## MoSi2 in I4/mmm, #139, Ta in solid solution, chemical potentials bounded by the elemental phases or spontaneous vacancy formation, competing compounds not considered
PBEsol on r2SCAN geometries results
remark: the same calculation in r2SCAN missed its lab check; may not be converged with the cell's size; this route is in doubt
Mo-rich equilibrium activation enthalpy of diffusion via V_Mo, with its most stable site as the zero of energy: 10.05 eV
equilibrium E_a for Mo-vacancy-assisted diffusion from the ground-state site, Si-rich: 8.25 eV

## Mo2N in I41/amd, #141, Ti in solid solution, chemical potentials bounded by the elemental phases or spontaneous vacancy formation, competing compounds not considered
optB86b-vdW on r2SCAN geometries results
remark: the same calculation in r2SCAN missed its lab check; the host's order may not be its lowest; the perfect host can distort, which makes this less sure; may not be converged with the cell's size; this route is in doubt
Mo-rich equilibrium activation enthalpy of diffusion via V_Mo, with its most stable site as the zero of energy: 3.20 eV
equilibrium E_a for Mo-vacancy-assisted diffusion from the ground-state site, N-rich: 2.95 eV

## MoN in Pnma, #62, Ag in solid solution, chemical potentials bounded by the elemental phases or spontaneous vacancy formation, competing compounds not considered
PBEsol on r2SCAN geometries results
remark: the same calculation in r2SCAN missed its lab check; the perfect host can distort, which makes this less sure; this route is in doubt
Mo-rich equilibrium activation enthalpy of diffusion via V_Mo, with its most stable site as the zero of energy: 3.82 eV
equilibrium E_a for Mo-vacancy-assisted diffusion from the ground-state site, N-rich: 2.75 eV

## MoC in P-6m2, dissolved Cu, rich limits set by the pure elements or spontaneous vacancies, ignoring other compounds
PBEsol on r2SCAN geometries results
remark: the same calculation in r2SCAN missed its lab check
Mo-rich equilibrium activation enthalpy of diffusion via V_Mo, with its most stable site as the zero of energy: 8.72 eV
equilibrium E_a for C-vacancy-assisted diffusion from the ground-state site, Mo-rich: 4.14 eV
equilibrium E_a for Mo-vacancy-assisted diffusion from the ground-state site, C-rich: 8.27 eV
C-rich equilibrium activation enthalpy of diffusion via V_C, with its most stable site as the zero of energy: 5.49 eV

## MoP in P-6m2, dissolved Cu, rich limits set by the pure elements or spontaneous vacancies, ignoring other compounds
RPBE on r2SCAN geometries results
remark: the same calculation in r2SCAN missed its lab check; this route is in doubt
Mo-rich equilibrium activation enthalpy of diffusion via V_Mo, with its most stable site as the zero of energy: 6.74 eV
equilibrium E_a for Mo-vacancy-assisted diffusion from the ground-state site, P-rich: 4.38 eV

## CMo2 in Pbcn, #60, Co in solid solution, chemical potentials bounded by the elemental phases or spontaneous vacancy formation, competing compounds not considered
optB86b-vdW on r2SCAN geometries results
remark: the same calculation in r2SCAN missed its lab check; this route is in doubt
Mo-rich equilibrium activation enthalpy of diffusion via V_Mo, with its most stable site as the zero of energy: 4.91 eV
equilibrium E_a for Mo-vacancy-assisted diffusion from the ground-state site, C-rich: 4.63 eV